{"formula": "Ge1 N4 Si2", "sg": "Pm, no. 6", "case": "-0.8% strain applied along the [100] axis", "xc": "PET-MAD-S 1.6 (machine-learned potential)", "volume [Å³/atom]": 11.0}
{"formula": "WTiO4", "sg": "Cmmm", "case": "+3.6% uniaxial strain along [100]", "xc": "PBE", "volume [Å³/atom]": 11.3}
{"formula": "Cr2 Mo1 N4 W1", "sg": "P3m1, no. 156", "case": "ordered, space group P3m1, 9% unlike pairs", "xc": "MACE-MPA-0 (machine-learned potential)", "volume [Å³/atom]": 9.3}
{"formula": "L21 Ru₂FeSi", "xc": "PBE", "volume [Å³/atom]": 12.8}